Computed values

Q: What does PBEsol+SOC give for maldonite (Au2Bi)?
A: The root mean square Fermi speed is 0.71 ×10⁶ m/s, the coupling weighted logarithmic mean phonon energy is 5.3 meV, the coupling weighted root mean square phonon energy is 6.4 meV, the lambda times mean square phonon energy is 23 meV², the phonon energy below which half of lambda lies is 5.3 meV and the highest phonon energy is 23 meV.

Q: What does r²SCAN give for La3Ta2N6 (I4/mmm)?
A: The root mean square Fermi speed is 0.64 ×10⁶ m/s, the coupling weighted logarithmic mean phonon energy is 25 meV, the coupling weighted root mean square phonon energy is 37 meV, the lambda times mean square phonon energy is 530 meV², the phonon energy below which half of lambda lies is 28 meV and the highest phonon energy is 110 meV.

Q: What does r²SCAN give for C4Nb5Ti (C2/m, No. 12)?
A: The root mean square Fermi speed is 0.36 ×10⁶ m/s, the coupling weighted logarithmic mean phonon energy is 24 meV, the coupling weighted root mean square phonon energy is 39 meV, the lambda times mean square phonon energy is 540 meV², the phonon energy below which half of lambda lies is 23 meV and the highest phonon energy is 85 meV.

Q: What does PBEsol+SOC give for Ba2Bi (I4/mmm, No. 139)?
A: The root mean square Fermi speed is 0.29 ×10⁶ m/s, the coupling weighted logarithmic mean phonon energy is 5.5 meV, the coupling weighted root mean square phonon energy is 6.3 meV, the lambda times mean square phonon energy is 21 meV², the phonon energy below which half of lambda lies is 4.9 meV and the highest phonon energy is 12 meV.

Q: What does PBEsol+SOC give for Hf2N2Zr (R-3m, No. 166)?
A: The root mean square Fermi speed is 0.39 ×10⁶ m/s, the coupling weighted logarithmic mean phonon energy is 25 meV, the coupling weighted root mean square phonon energy is 38 meV, the lambda times mean square phonon energy is 490 meV², the phonon energy below which half of lambda lies is 20 meV and the highest phonon energy is 65 meV.

Task: estimate the PBEsol+SOC result for titanium ditelluride (TiTe2) (R-3m, No. 166).
Answer: root mean square Fermi speed 0.48 ×10⁶ m/s, coupling weighted logarithmic mean phonon energy 12 meV, coupling weighted root mean square phonon energy 16 meV, lambda times mean square phonon energy 120 meV², phonon energy below which half of lambda lies 15 meV and highest phonon energy 35 meV